Calculated properties

| formula | system | method | ΔE_vac (adsorbate-covered minus adsorbate-free surface) [eV] |
|---|---|---|---|
| NH2- and NH-covered beta-phase Si3N4(10-10) (4.5 and 4.5 per nm², respectively) | intact adsorbed AlMe3, adsorbed at a surface density of 0.76 × 10¹⁴ per cm² | r²SCAN on r²SCAN+rVV10 geometries | 0.65 |